Simulation summary

crystal	system	method	remark	result
adsorbate-free Cu(100) surface	ordered monolayer of the alkyne C6H10 (R-C≡CH → RCC* + ½ H2, R = butyl), 3.94 molecules/nm², 1 per cell	rev-vdW-DF2	this kind of calculation missed its lab check	monolayer thickness (from the uncoated surface's top atom to the molecules', not counting H) 4.9 Å
HBr adsorbed on Si(100)-(2×1), with one OH and one H on each dimer, and every OH on the same side of the row	coverage 0.85 per nm², intact	r²SCAN+rVV10	at best metastable, as a reacted form is lower in r2SCAN+rVV10	deformation energy of the surface 0.10 eV; deformation energy of the adsorbate 0.15 eV; interaction energy of the deformed adsorbate and surface -0.76 eV; nonlocal dispersion term of the adsorption energy -0.12 eV; zero-point energy change on adsorption 0.03 eV; highest harmonic wavenumber of the adsorbate 1381 cm-1
Rh(C2H4)Cp adsorbed on Rh(111)	-	RPBE//rev-vdW-DF2	the same calculation in rev-vdW-DF2 missed its lab check	formation energy (against Rh(s), CH4(g) and H2(g)) 8.94 eV
N-doped amorphous Ga-Zn-O (one N_O, Ga:Zn = 1:5)	site-averaged, Fermi level at the conduction band minimum (n-type limit), ½N₂ and ½O₂ references	DFT-r2SCAN	a learned potential made the glass; not checked against measurements, and a related check on crystals missed; a single hole may be bound too weakly	formation energy (charge 0) 4.42 eV
single Mo adatom on Pt(1 ML, pseudomorphic)/W(110)	-	transition-state theory on PBEsol with r²SCAN+rVV10's prefactor	not checked against measurements; functionals disagree on its spin; the added element's arrangement is assumed	rate per path of hopping in the easiest direction (25 °C) 1.5e-05 s⁻¹; rate per path of hopping in the easiest direction (100 °C) 0.049 s⁻¹; rate per path of hopping in the easiest direction (250 °C) 510 s⁻¹; rate per path of hopping in the easiest direction (400 °C) 85000 s⁻¹
Al₂O₃(0001) (α phase, clean surface)	W atom (bonded to 4 N, and to 2 O of the surface) of intact adsorbed W(NtBu)2(NMe2)2, surface coverage 0.73 nm⁻²	r²SCAN ΔSCF on r²SCAN+rVV10 geometries	its lab check passed, but had no case like this; its calibration, in a metal, may not carry over; less sure, as electrons probably drifted into a level that the hole pulls down; less sure for a transition metal in a compound	core-level W 4f7/2 binding energy (from the vacuum level of the adsorbate-free surface, calibrated to one measured line) 39.79 eV
the first transition state in the aqueous cleavage of the Si-O bond of Si(OCH3)2(CH2OC(O)(CH2CH2CH3))-OCH3 by OH⁻	3 further explicit waters, etchant at 1 mol/L, associative path; at this point: Si-O forms and H transfer	B3LYP-D4/C-PCM	-	Si-O distance (bond to the leaving group) 1.686 Å; magnitude of the imaginary frequency 116 cm-1; Si-O distance (forming bond) 2.272 Å; angle between the forming bond and the bond to the leaving group 178 degrees
the reactant complex of the gas-phase reaction Ru(acac)2(CO) + SiH3OH → RuH(OSiH3)(acac)2(CO)	singlet; second reactant: a molecular model of a lone silanol, in its smallest model; surface modeled: silica; acac: acetylacetonate	ωB97M-V//ωB97X-D3(BJ)	not checked against measurements	enthalpy at 298 K relative to the separated reactants -100.1 kJ/mol
bare CoSi2(111), ending in a Si-Co-Si trilayer	(dimethylamino)trimethylsilane adsorbed, 1.10 nm² cell	RPBE//r²SCAN+rVV10	not checked against measurements	molecular adsorption energy (negative if bound) 0.45 eV
AlCl₃ adsorbed on AlN(101̄0) with one OH on each top Al and one H on each top N	coverage 1.08 × 10¹⁴ cm⁻², molecular state	r²SCAN+rVV10	not checked against measurements; counts from the monomer, though the vapour can be largely dimers; the surface is metastable, as it has a lower form; a bond of the surface opens	adsorption energy (negative if bound) -2.29 eV
one Ir atom on free-standing graphene with a V1 defect (single C vacancy)	at the energy maximum along the penetration reaction coordinate	r²SCAN+rVV10	-	distance from the sheet's mid-plane 0.21 Å; Bader charge of Ir 0.42 e; Hirshfeld moment of Ir 0.00 μB; net spin moment 0 μB; shortest Ir-C distance 1.78 Å; deformation energy of the sheet 2.58 eV
reaction Al(CH3CH(CH2)CH3)2(dmap)* → Al(CH3CH(CH2)CH3)2* + dmap* on Al/Ni-terminated NiAl(110)	dmap: 1-dimethylamino-2-propoxide	harmonic transition-state theory on optB88-vdW//rev-vdW-DF2	the same calculation in rev-vdW-DF2 missed its lab check on barriers; only an estimate, as no saddle converged	log10 of the forward rate constant in s⁻¹ (200 °C) 4.4; log10 of the forward rate constant in s⁻¹ (300 °C) 6.0; log10 of the forward rate constant in s⁻¹ (400 °C) 7.1; log10 of the backward rate constant in s⁻¹ (300 °C, per site at unit coverages) 8.5; log10 of the reaction probability per collision from the gas (300 °C) 0.0